First-principles data

r²SCAN predicts that Ti$_{11}$Mo$_5$N$_{15}$ in I4mm has a bulk modulus B$_0$ of 310 GPa.
r²SCAN predicts that Be$_2$GaGeSiN$_5$ in Cmc2$_1$ has a bulk modulus B$_0$ of 215 GPa.
r²SCAN gives RbMn$_7$Ge$_2$ in Cmcm a bulk modulus B$_0$ of 31 GPa.
r²SCAN predicts that B20 osmium monosilicide has a bulk modulus B$_0$ of 224 GPa.
r²SCAN+U gives Cu$_2$V$_4$O$_{11}$ in C2/m a bulk modulus B$_0$ of 124 GPa.
r²SCAN gives SrAu$_2$Zn$_9$ in I4$_1$/amd a bulk modulus B$_0$ of 90 GPa.
r²SCAN gives LuPt$_7$ in Fm$\bar{3}$m a bulk modulus B$_0$ of 232 GPa.
r²SCAN predicts that HfPd$_2$Pt$_6$ in P$\bar{3}$1m has a bulk modulus B$_0$ of 240 GPa.